{"formula": "Ga2Pt2Ca", "sg": "P4/nmm, tetragonal", "case": "Pt_Ca× defect, 30-atom cell", "xc": "GGA-PBEsol", "density of electronic states g(E) within roughly 0.4 eV on either side of the Fermi level [states/eV per atom]": 0.385}
{"formula": "Pt3Au", "sg": "P4/mmm", "xc": "DFT-LDA", "density of electronic states g(E) within roughly 0.4 eV on either side of the Fermi level [states/eV per atom]": 1.254}
{"formula": "Zn3Cu2Ta", "sg": "P4/mmm, tetragonal", "case": "V_Zn× defect (14-fold site), 24-atom cell", "xc": "HSE", "density of electronic states g(E) within roughly 0.4 eV on either side of the Fermi level [states/eV per atom]": 0.304}
{"formula": "D019 WIr3", "sg": "P63/mmc", "case": "Ta substituting for W, 16.7% Ta", "xc": "LAK", "density of electronic states g(E) within roughly 0.4 eV on either side of the Fermi level [states/eV per atom]": 0.487}
{"formula": "delafossite CoPdO2", "case": "Lu_Pd defect, 1 in 7", "xc": "TM", "density of electronic states g(E) within roughly 0.4 eV on either side of the Fermi level [states/eV per atom]": 0.231}
{"formula": "Ag6BaP2", "sg": "P4/mmm, tetragonal", "xc": "r²SCAN", "density of electronic states g(E) within roughly 0.4 eV on either side of the Fermi level [states/eV per atom]": 0.229}
{"formula": "dicalcium cuprate", "sg": "Immm, orthorhombic", "xc": "mBEEF", "density of electronic states g(E) within roughly 0.4 eV on either side of the Fermi level [states/eV per atom]": 0.123}
{"formula": "Sb10Se3", "sg": "R-3m, rhombohedral", "case": "V_Se× defect (3-fold site), 52-atom cell", "xc": "r2SCAN+D3(BJ)-ATM", "density of electronic states g(E) within roughly 0.4 eV on either side of the Fermi level [states/eV per atom]": 0.216}
{"formula": "Al5CuTi6", "sg": "Cmmm, orthorhombic", "case": "Hf_Ti defect (next to 6 Al, 2 Cu and 4 Ti), 1 in 18", "xc": "HSE12", "density of electronic states g(E) within roughly 0.4 eV on either side of the Fermi level [states/eV per atom]": 0.555}
{"formula": "CuGeAsSe", "sg": "R3m, rhombohedral", "xc": "HSE", "density of electronic states g(E) within roughly 0.4 eV on either side of the Fermi level [states/eV per atom]": 0.059}
{"formula": "TaHf2S4Se2", "sg": "P-3m1, trigonal", "case": "As_S defect (site 2 of 2), 1 in 16", "xc": "optPBE-vdW", "density of electronic states g(E) within roughly 0.4 eV on either side of the Fermi level [states/eV per atom]": 0.282}
{"formula": "Sn2Si6C7Ge", "sg": "Cm", "xc": "WC", "density of electronic states g(E) within roughly 0.4 eV on either side of the Fermi level [states/eV per atom]": 0.073}
{"formula": "A-site-ordered perovskite Cu3Fe4SrO12", "case": "V_O× defect, 40-atom cell", "xc": "GGA-PBEsol", "density of electronic states g(E) within roughly 0.4 eV on either side of the Fermi level [states/eV per atom]": 0.558, "spin polarization near the Fermi level [%]": -21.07, "total magnetic moment per cell [μB]": 18.49, "maximum local spin moment [μB]": 2.275}
{"formula": "In2Au2Co", "sg": "P3m1, trigonal", "case": "Cu_Au defect (11-fold site), 1 in 12", "xc": "HSEsol", "density of electronic states g(E) within roughly 0.4 eV on either side of the Fermi level [states/eV per atom]": 0.241, "spin polarization near the Fermi level [%]": -18.49, "total magnetic moment per cell [μB]": 11.79, "maximum local spin moment [μB]": 2.030}
{"formula": "cubic Laves phase Cr2Ti", "case": "Co_Ti defect, 1 in 8", "xc": "DFT-LDA", "density of electronic states g(E) within roughly 0.4 eV on either side of the Fermi level [states/eV per atom]": 0.921, "spin polarization near the Fermi level [%]": 2.55, "total magnetic moment per cell [μB]": 2.981, "maximum local spin moment [μB]": 1.269}
{"formula": "Al3CuRh2", "sg": "P2/m, monoclinic", "xc": "AM05", "remark": "doubtful: the cells may differ in a second way, such as a distortion that only some of them made, so their differences needn't come from the stated change", "density of electronic states g(E) within roughly 0.4 eV on either side of the Fermi level [states/eV per atom]": 0.390}
{"formula": "orthorhombic dicobalt silicide", "case": "Sn_Co defect (site 1 of 2), 1 in 16", "xc": "GGA-PBEsol", "density of electronic states g(E) within roughly 0.4 eV on either side of the Fermi level [states/eV per atom]": 0.865, "spin polarization near the Fermi level [%]": -5.82, "total magnetic moment per cell [μB]": 2.431, "maximum local spin moment [μB]": 0.293}
{"formula": "W3NbS6Se2", "sg": "Imm2, orthorhombic", "case": "Mo_W defect (next to 6 S), 1 in 6", "xc": "TPSS", "density of electronic states g(E) within roughly 0.4 eV on either side of the Fermi level [states/eV per atom]": 0.277}
{"formula": "GaIr6Ru", "sg": "P4/mmm, tetragonal", "case": "B_i× defect, 32-atom cell", "xc": "DFT-LDA", "density of electronic states g(E) within roughly 0.4 eV on either side of the Fermi level [states/eV per atom]": 0.695}
{"formula": "GaPt2Mg", "sg": "P63/mmc, hexagonal", "case": "Pt_i× defect, 32-atom cell", "xc": "SCAN", "density of electronic states g(E) within roughly 0.4 eV on either side of the Fermi level [states/eV per atom]": 0.359}
{"formula": "TaZr7C4N4", "sg": "Pm, monoclinic", "xc": "HSE", "density of electronic states g(E) within roughly 0.4 eV on either side of the Fermi level [states/eV per atom]": 0.238}
{"formula": "LaNiO3", "sg": "Imma", "case": "neutral La vacancy, 40-atom cell", "xc": "r2SCAN+rVV10", "density of electronic states g(E) within roughly 0.4 eV on either side of the Fermi level [states/eV per atom]": 0.229, "spin polarization near the Fermi level [%]": 40.36, "total magnetic moment per cell [μB]": 5.001, "maximum local spin moment [μB]": 0.827}
{"formula": "ZnAu5Pd2", "sg": "Pbam, orthorhombic", "case": "Ni_Au defect (site 3 of 3), 1 in 20", "xc": "GGA-PBEsol", "density of electronic states g(E) within roughly 0.4 eV on either side of the Fermi level [states/eV per atom]": 0.390}
{"formula": "GaZn2BaP", "sg": "I4mm, tetragonal", "xc": "GGA-PBEsol", "density of electronic states g(E) within roughly 0.4 eV on either side of the Fermi level [states/eV per atom]": 0.201}